{"formula": "In6PAs2Sb3", "sg": "P1", "xc": "r²SCAN+rVV10", "remark": "doubtful: it includes the strain energy of another functional's geometry", "heat of formation [eV per atom]": -0.24}
{"formula": "Ti2SiSbTe2", "sg": "P-4m2", "xc": "rVV10", "remark": "without LO-TO splitting", "maximum zone-center phonon frequency (no LO-TO splitting) [cm^-1]": 267}
{"formula": "LiTiCoSn", "sg": "F-43m", "xc": "DFT-PBEsol", "heat of formation [eV per atom]": -0.47}
{"formula": "Nb4Al", "sg": "Fmmm", "case": "+1.5% uniaxial strain along [001], other dimensions held", "xc": "SCAN+rVV10", "density of states N(E) averaged over approximately EF ± 0.2 eV [states/eV per atom]": 0.933}
{"formula": "AuCu4Mg3Zn", "sg": "Fmm2", "xc": "r²SCAN+SOC", "remark": "doubtful: it includes the strain energy of another functional's geometry", "heat of formation [eV per atom]": -0.12}
{"formula": "GdNiO2", "sg": "R-3m", "xc": "DFT-PBEsol", "unit-cell parameter a [angstrom]": 3.623, "unit-cell parameter c [angstrom]": 16.43, "mass density [g cm⁻³]": 6.615, "average nearest-neighbor distance [angstrom]": 1.902}
{"formula": "Cs5LiSbAs", "sg": "R3m", "xc": "DFT-PBEsol", "heat of formation [eV per atom]": -0.40}
{"formula": "Mg2CuGaSe4", "sg": "I-4", "case": "at 4 GPa", "xc": "DFT-HSE06", "unit-cell parameter a [angstrom]": 5.668, "unit-cell parameter c [angstrom]": 11.31, "mass density [g cm⁻³]": 4.549, "average nearest-neighbor distance [angstrom]": 2.420, "shortest Mg nearest-neighbour distance [angstrom]": 2.508, "distance from magnesium to the furthest atom in its first coordination sphere [angstrom]": 2.525}
{"formula": "Pb5BeS3Se3", "sg": "P3m1", "xc": "SCAN", "remark": "doubtful: it includes the strain energy of another functional's geometry", "heat of formation [eV per atom]": -0.46}
{"formula": "C3H5AuClN", "sg": "P21/m", "case": "at 2 GPa", "xc": "HSE06+D3", "average volume per atom [Å³/atom]": 11.2}
{"formula": "Rh8Ge", "sg": "I4/mmm", "case": "+1.5% biaxial strain in the (110) plane", "xc": "DFT-r2SCAN", "average volume per atom [Å³/atom]": 13.9}
{"formula": "HfMoCo2Si4", "sg": "Pmmm", "xc": "DFT-HSE06", "frequency of the lowest Γ-point optical mode (negative values denote imaginary frequencies) [cm^-1]": -82.73}